Computed values

Crystal & Space group & Method & Result \\
\hline
Sr$_4$BiNTe & I4mm, tetragonal & r²SCAN+rVV10 & square root of the per-axis mean-square displacement (MSD) of Sr at 298 K 0.111 angstrom; square root of the per-axis mean-square displacement (MSD) of Bi at 298 K 0.101 angstrom; square root of the per-axis mean-square displacement (MSD) of N at 298 K 0.101 angstrom; square root of the per-axis mean-square displacement (MSD) of Te at 298 K 0.108 angstrom \\
Sc9In3N2 & P-3m1 & r2SCAN & percent a-axis strain at 1% volumetric strain 0.33; percent change in lattice parameter c per 1% change in volume 0.33 \\